Formula & Space group & Case & experimental value & Theory & Remark & Result \\
\hline
Ga1 P1 W2 & P4mm & on the lattice of W2SiP & - & DFT-PBEsol & - & electronic density of states near the Fermi level (within about 0.2 eV) 0.288 states/eV per atom; mean Fermi velocity ⟨vF⟩ 4.008 10⁵ m/s \\
Ga2 In1 Sn1 & Fm-3m & - & - & WC & doubtful & electronic density of states near the Fermi level (within about 0.2 eV) 0.381 states/eV per atom \\
Dy1 Ni4 Sn1 & Cmmm & - & - & DFT-PBEsol & - & electronic density of states near the Fermi level (within about 0.2 eV) 1.908 states/eV per atom; spin polarisation in the vicinity of the Fermi level -60.61 %; maximum atom-resolved spin moment 4.732 μB \\
Ag2 Pb1 Te4 Zn1 & I-42m & at 3 GPa & - & r2SCAN+D3(BJ) & - & electronic density of states near the Fermi level (within about 0.2 eV) 0.249 states/eV per atom \\
N1 Ta2 & P6₃/mmc & - & - & DFT (r2SCAN) & - & electronic density of states near the Fermi level (within about 0.2 eV) 0.481 states/eV per atom \\
Cu2 Ni1 Sn4 & C2/m & +2% uniaxial strain along [001] & - & OFR2 & - & electronic density of states near the Fermi level (within about 0.2 eV) 0.366 states/eV per atom \\
Nb2 Si2 Ta1 & P4/mbm & - & - & AM05 & - & electronic density of states near the Fermi level (within about 0.2 eV) 0.617 states/eV per atom \\
Ru4 Sc3 W1 & P4/mmm & - & - & optB86b-vdW & - & electronic density of states near the Fermi level (within about 0.2 eV) 0.463 states/eV per atom \\
Li1 O8 & C2 & -0.8% biaxial strain in the (001) plane & - & HSEsol & doubtful: the k-mesh, or the interpolation on it, may be too coarse & electronic density of states near the Fermi level (within about 0.2 eV) 0.193 states/eV per atom \\
Ag5 Mg1 Sr1 & I-4m2 & - & - & DFT-PBEsol & doubtful & electronic density of states near the Fermi level (within about 0.2 eV) 0.414 states/eV per atom \\
Ni2CuSi & I4/mmm & - & - & vdW-DF-cx & - & electronic density of states near the Fermi level (within about 0.2 eV) 0.526 states/eV per atom; mean Fermi velocity ⟨vF⟩ 5.086 10⁵ m/s \\
W2TiC2Si & Amm2 & - & - & hybrid DFT (HSE06) & - & electronic density of states near the Fermi level (within about 0.2 eV) 0.422 states/eV per atom \\
As3 B1 In4 Sb2 & R3m & - & - & WC & - & electronic density of states near the Fermi level (within about 0.2 eV) 0.079 states/eV per atom \\
Se4 Ta1 & P4/mcc & - & - & HLE17 & doubtful & electronic density of states near the Fermi level (within about 0.2 eV) 0.276 states/eV per atom \\
C3 Nb3 Zr1 & R3m & at 1.5 GPa & - & DFT-PBEsol & doubtful: the average over energy may be far from the value at the Fermi level itself, and can even change the other way & electronic density of states near the Fermi level (within about 0.2 eV) 0.611 states/eV per atom \\
Al2 La1 Mg6 & P4/mmm & - & - & OFR2 & - & electronic density of states near the Fermi level (within about 0.2 eV) 0.376 states/eV per atom \\
rock salt HfC & Fm-3m & - & - & WC & - & electronic density of states near the Fermi level (within about 0.2 eV) 0.142 states/eV per atom \\
Ag3 Zr1 & P6₃/mmc & - & - & WC & - & electronic density of states near the Fermi level (within about 0.2 eV) 0.855 states/eV per atom \\
AgPdSn2 & P4/mmm & - & - & DFT (r2SCAN) & - & electronic density of states near the Fermi level (within about 0.2 eV) 0.376 states/eV per atom; mean Fermi velocity ⟨vF⟩ 8.146 10⁵ m/s \\
Ag1 Ti1 Zr4 & P4/mmm & - & - & WC & - & electronic density of states near the Fermi level (within about 0.2 eV) 1.259 states/eV per atom \\
Mn5Rh & P-62m & - & - & DFT-PBEsol & - & electronic density of states near the Fermi level (within about 0.2 eV) 1.224 states/eV per atom; arithmetic mean of the Voigt and Reuss shear moduli 152.2 GPa; isotropic Young's modulus in the Voigt–Reuss–Hill (VRH) scheme 392.5 GPa; second-order elastic constant C11 499.7 GPa; second-order elastic constant C12 238.8 GPa; second-order elastic constant C13 182.4 GPa \\
AgCu2I4 & P-42m & +2.4% biaxial strain in the (001) plane, other dimensions held & - & DFT-PBEsol & - & electronic density of states near the Fermi level (within about 0.2 eV) 0.751 states/eV per atom; strain energy 6.043 meV atom⁻¹; half-trace of the in-plane stress tensor (compression negative) 1.220 GPa \\
Mo1 Pd1 Ti2 & Fm-3m & - & - & BEEF-vdW & - & electronic density of states near the Fermi level (within about 0.2 eV) 0.495 states/eV per atom; mean Fermi velocity ⟨vF⟩ 3.557 10⁵ m/s \\
Ag1 As1 Cu2 Te4 & I-42m & - & - & DFT-PBEsol & - & electronic density of states near the Fermi level (within about 0.2 eV) 0.307 states/eV per atom; arithmetic mean of the Voigt and Reuss shear moduli 17.67 GPa; isotropic Young's modulus in the Voigt–Reuss–Hill (VRH) scheme 48.01 GPa; second-order elastic constant C11 72.46 GPa; second-order elastic constant C12 51.61 GPa; second-order elastic constant C13 48.31 GPa \\
As3 Hf2 S1 & P4mm & - & - & mTASK & - & electronic density of states near the Fermi level (within about 0.2 eV) 0.153 states/eV per atom \\
Cu3Au-type MnNi₃ & - & +1% uniaxial strain along [001] & unstrained MnNi3 (Pm-3m): ordered moment 3.2 μB (for Mn, ordered alloy) & hybrid DFT (HSE06) & - & electronic density of states near the Fermi level (within about 0.2 eV) 0.309 states/eV per atom; spin polarisation in the vicinity of the Fermi level -22.72 %; maximum atom-resolved spin moment 3.948 μB; strain energy 0.260 meV atom⁻¹; uniaxial stress (tension positive) 0.820 GPa \\
WC-type TaC & P-6m2 & +2.25% shear strain between [11-20] and [1-100] & - & DFT (r2SCAN) & - & electronic density of states near the Fermi level (within about 0.2 eV) 0.793 states/eV per atom; mean Fermi velocity ⟨vF⟩ 3.785 10⁵ m/s; strain energy 3.368 meV atom⁻¹; shear stress component 4.130 GPa \\
Ba1 Pd2 Sn2 & C2/m & +2.4% uniaxial strain along [100] & - & DFT-PBEsol & - & electronic density of states near the Fermi level (within about 0.2 eV) 0.543 states/eV per atom; strain energy 1.985 meV atom⁻¹; uniaxial stress (tension positive) 1.188 GPa \\
C1 N3 Nb3 Ru1 & Pm & - & - & optPBE-vdW & - & electronic density of states near the Fermi level (within about 0.2 eV) 0.420 states/eV per atom \\
Pd8 Te1 & I4/mmm & -1% uniaxial strain along [001] & - & optB88-vdW & - & electronic density of states near the Fermi level (within about 0.2 eV) 1.052 states/eV per atom \\
SrMg4 & I4/m & - & - & DFT (r2SCAN) & - & electronic density of states near the Fermi level (within about 0.2 eV) 0.439 states/eV per atom; direction-averaged ωp 4.771 eV; ωp (basal plane) 4.907 eV; intraband plasma frequency ωp (E ∥ c) 4.485 eV; (ρλ)_avg over directions 17.34 10⁻¹⁶ Ω m²; bulk resistivity × MFP, basal plane 16.57 10⁻¹⁶ Ω m² \\
Mn1 Mo1 N2 & P6₃/mmc & - & - & DFT-PBEsol & not the ground state & electronic density of states near the Fermi level (within about 0.2 eV) 0.699 states/eV per atom; spin polarisation in the vicinity of the Fermi level -6.76 %; maximum atom-resolved spin moment 2.516 μB \\